| crystal | symmetry | system | functional | remark | shortest Sb–Se separation, defect charge +3 [Å] | distance of the Sb atom from the lattice site, charge +3 [Å] | shortest Sb–Se separation, defect charge +2 [Å] | distance of the Sb atom from the lattice site, charge +2 [Å] |
|---|---|---|---|---|---|---|---|---|
| ordered GeSe₀.₂₅S₀.₇₅ | P1̄, No. 2 | Sb incorporated on the S sublattice, an ordered alloy, on the 2i site with 3 Ge neighbours at a mean 2.44 Å | DD-RSH-CAM | this charge state isn't settled | 2.64 | 0.74 | 2.68 | 0.60 |